First-principles data

When Mg₂CdZnS₄ [P4̄m2] is calculated with PBEsol (remark: doubtful), the harmonic mean of the directional hole effective masses is 0.513 mₑ.
When ZnTa₂N₄ [Fd3̄m] is calculated with PBEsol (remark: doubtful: the gap is so narrow that the bands may be inverted), the harmonic mean of the directional hole effective masses is 0.206 mₑ.
When HgPSeS₂ [C2/m] is calculated with r2SCAN+D3(BJ), the harmonic mean of the directional hole effective masses is 0.763 mₑ.
When Ba₃SiSe₅ [I4/mcm] is calculated with PBEsol, the harmonic mean of the directional hole effective masses is 0.500 mₑ, the VRH shear modulus G is 22.14 GPa, the modulus of elasticity (Hill average) is 55.68 GPa, the c11 is 56.06 GPa and the c12 is 22.68 GPa.
We ran LDA on CuAl3As2S2 [P-4m2] and found that its harmonic mean of the directional hole effective masses is 0.417 mₑ.
When Al₆WO₁₂ [R3̄] is calculated with r2SCAN+D3(BJ)-ATM, the harmonic mean of the directional hole effective masses is 1.017 mₑ.
When NaLiCuPS₄ [I4̄] is calculated with TASK (remark: doubtful), the harmonic mean of the directional hole effective masses is 2.039 mₑ.
We ran LMBJ on beryllium peroxide [Pa3̄] (remark: doubtful) and found that its harmonic mean of the directional hole effective masses is 1.332 mₑ.
We ran r2SCAN+D3(BJ)-ATM on K₂Ca₂BiAs [P4mm] (remark: doubtful) and found that its harmonic mean of the directional hole effective masses is 1.861 mₑ.
When BeMn₂O₃ [Imm2] is calculated with HSE06 (remark: not the ground state), the harmonic mean of the directional hole effective masses is 1.004 mₑ and the maximum local spin moment is 4.258 Bohr magnetons.
When BaHOAt [C2/m] is calculated with r2SCAN, the harmonic mean of the directional hole effective masses is 1.239 mₑ and the frequency of the highest optical mode at Γ in the computed cell is 3762 cm-1.
When Cs2AuCl [Cmcm] is calculated with r2SCAN+rVV10, the harmonic mean of the directional hole effective masses is 0.469 mₑ.
When HgTa2O6 [Imm2] is calculated with PBEsol, the harmonic mean of the directional hole effective masses is 2.369 mₑ.
When yttrium monoaluminate [P2₁/m] is calculated with LDA (remark: doubtful), the harmonic mean of the directional hole effective masses is 1.894 mₑ.
When Mg2HgTe3 [Cc] is calculated with r2SCAN, the harmonic mean of the directional hole effective masses is 0.346 mₑ.
When CsNaPdH₂ [R3m] is calculated with N12, the harmonic mean of the directional hole effective masses is 2.107 mₑ.
When NaBa₂SbO [P4/mmm] is calculated with MGGAC, the harmonic mean of the directional hole effective masses is 0.192 mₑ.
When ordered Hf₀.₂₅Zr₀.₇₅O₂ [P1] is calculated with r2SCAN+D3(BJ)-ATM, the harmonic mean of the directional hole effective masses is 1.923 mₑ.
When NaAg₃HfS₄ [P4̄3m] is calculated with PBEsol, the harmonic mean of the directional hole effective masses is 0.714 mₑ, the VRH shear modulus G is 14.11 GPa, the modulus of elasticity (Hill average) is 37.78 GPa, the c11 is 70.27 GPa and the c12 is 23.46 GPa.
We ran PBEsol on SrCaAg4S4 [C2/m] and found that its harmonic mean of the directional hole effective masses is 0.336 mₑ, its VRH shear modulus G is 28.50 GPa, its modulus of elasticity (Hill average) is 75.03 GPa, its polycrystalline Poisson's ratio ν (Hill average) is 0.316 and its vL (polycrystal) is 4.370 km s⁻¹.
When MgZnC₂N₄ [R3̄m] (superlattice period 1 + 1) is calculated with PBEsol, the harmonic mean of the directional hole effective masses is 1.278 mₑ, the VRH shear modulus G is 28.00 GPa, the modulus of elasticity (Hill average) is 77.59 GPa, the c11 is 151.4 GPa, the c12 is 59.34 GPa and the c13 is 73.67 GPa.
We ran r2SCAN+D3(BJ)-ATM on Mg₄Cd₂Te₃S₃ [P1] and found that its harmonic mean of the directional hole effective masses is 0.572 mₑ.
When ScInO3 [Pna21] is calculated with r2SCAN (remark: doubtful), the harmonic mean of the directional hole effective masses is 2.297 mₑ.
When Li₂AcBSe₂S₂ [Fmm2] is calculated with r2SCAN, the harmonic mean of the directional hole effective masses is 0.737 mₑ, the frequency of the highest optical mode at Γ in the computed cell is 637.8 cm-1 and the excess enthalpy over a mechanical mixture of I4̄2m Li₂AcBS₄ and I4̄2m Li₂AcBSe₄ is 1.619 meV atom⁻¹.